silicon(IV) selenide (SiSe2) in Ibam | r²SCAN+D3(BJ) (remark: doubtful: it relaxed to a cell whose proportions differ from the given one's by over 8%) | lowest zone-center optical phonon frequency (negative if imaginary) 51.75 cm-1
ordered Hf0.5Zr0.5Mo2 in F-43m | r2SCAN meta-GGA | lowest zone-center optical phonon frequency (negative if imaginary) 140.6 cm-1
Ba2CdO3 in C2/c | MACE-MPA-0 (machine-learned potential) | lowest zone-center optical phonon frequency (negative if imaginary) 44.11 cm-1
TaMoAuPt in Pmmm, same cell size and shape as TaMoRhPt | PET-OMat-S (machine-learned potential) | lowest zone-center optical phonon frequency (negative if imaginary) 100.6 cm-1
strontium monoaluminate (SrAl2O4) in Pnma, same cell size and shape as CaAl2O4 | r2SCAN meta-GGA | lowest zone-center optical phonon frequency (negative if imaginary) 119.2 cm-1 | one-third of the trace of the high-frequency dielectric tensor 3.394 | orientationally averaged refractive index in the long-wavelength limit 1.842; vs measured: unstrained SrAl2O4 (P21): refractive index 1.663 (at 589 nm, greatest principal value)
Li2RbPS4 in I-42m | PET-OMat-S (machine-learned potential) | lowest zone-center optical phonon frequency (negative if imaginary) 66.93 cm-1
KNaSrSn in F-43m | PET-MAD-S 1.6 (machine-learned potential) | lowest zone-center optical phonon frequency (negative if imaginary) 90.56 cm-1 | orientation-averaged phonon thermal conductivity at 300 K 0.872 W/mK | isotopically pure lattice thermal conductivity κ_pure at 300 K, averaged over x, y and z 0.874 W/mK
BaMg2ZnGa in I4mm | DFT (PBEsol) | lowest zone-center optical phonon frequency (negative if imaginary) 89.94 cm-1 | e-ph resistivity at 300 K (I ∥ ab) 39.38 μΩ·cm | c-axis ρe-ph at 300 K 21.68 μΩ·cm | electron-phonon coupling constant λ 0.483 | conduction-electron mean free path at 300 K 6.281 nm
Cu2NiSiO4 in P2/m, +0.8% [001] uniaxial strain | HSE06 hybrid DFT | lowest zone-center optical phonon frequency (negative if imaginary) 108.4 cm-1
PdAlTe4 in C2/m | r2SCAN meta-GGA | lowest zone-center optical phonon frequency (negative if imaginary) 66.30 cm-1
TiRhAs in F-43m | r2SCAN meta-GGA | lowest zone-center optical phonon frequency (negative if imaginary) 218.5 cm-1 | one-third of the trace of the high-frequency dielectric tensor 16.97 | orientation-averaged phonon thermal conductivity at 300 K 31.02 W/mK | isotopically pure lattice thermal conductivity κ_pure at 300 K, averaged over x, y and z 31.44 W/mK | orientationally averaged refractive index in the long-wavelength limit 4.119 | birefringence (ne − no) 0.000
NbV2Si6 in C222 | PET-OMat-S (machine-learned potential) | lowest zone-center optical phonon frequency (negative if imaginary) 154.5 cm-1